Calculated properties

crystal & space group & theory & remark & longitudinal speed of sound in a polycrystal [km/s] & transverse speed of sound in a polycrystal [km/s] & elastic Debye temperature [K] & expt. \\
\hline
KCs$_{5}$Cl$_{6}$ & C2/m & DFT (LDA) & - & 3.252 & 1.843 & 195.4 & - \\
Ga$_{3}$AlPAs$_{2}$Sb & Cm & PET-OMat-S (machine-learned potential) & - & 4.889 & 2.860 & 325.1 & - \\
Si-I & - & DFT-PBE & - & 8.728 & 5.274 & 635.4 & longitudinal speed of sound = 9101 m/s, or 9.101 km/s, transverse speed of sound = 5.5 km/s, Debye temperature = 625 K (diamond type) \\
Ga$_{4}$InAlN$_{6}$ & Cm & GFN1-xTB (tight binding) & - & 5.480 & 2.969 & 414.8 & - \\
vacancy-ordered double perovskite PtCs$_{2}$I$_{6}$ & - & DFT (r2SCAN) & - & 1.857 & 1.051 & 99.33 & - \\
GaBAl$_{6}$P$_{8}$ & P1 & GFN1-xTB (tight binding) & - & 7.100 & 3.943 & 479.2 & - \\
antiperovskite Sr3PbO & Pm-3m & DFT-PBEsol & doubtful & 3.947 & 2.417 & 265.1 & - \\
SnGeSiN$_{4}$ & P2$_{1}$/m & DFT (LDA) & - & 7.247 & 3.469 & 496.6 & - \\
In2Al2As2PSb & Amm2 & DFT-PBEsol & - & 4.673 & 2.560 & 286.0 & - \\
zinc-blende CdO & - & MACE-MPA-0 (machine-learned potential) & - & 4.254 & 1.689 & 221.2 & CdO (NaCl structure, Fm-3m): Debye temperature = 255 K (diffraction, neutral-atom scattering factors, X-ray Debye-Waller factors) \\
Ga$_{9}$In$_{2}$AlN$_{12}$ & Cm & SevenNet-0 (machine-learned potential) & - & 6.862 & 3.700 & 532.9 & - \\
BSb & F-43m & AM05 & - & 5.990 & 3.752 & 470.2 & - \\